DFT results

Compound & Space group & Theory & Absorption of a small sphere in water (400 to 700 nm) [μm²/μm³] & Absorption of a small sphere in water (700 to 1350 nm) [μm²/μm³] \\
\hline
Hf$_{6}$NbIr$_{5}$ & Cmmm & r2SCAN & 13 & 5.1 \\